DFT results

crystal	space group	case	functional	remark	E_surf [J m⁻²]
Fe₄Sn₆Y	I-42m	(001) slab, 9.4-Å-thick slab	DFT-HSE06	doubtful: it includes the strain energy of another functional's geometry	0.7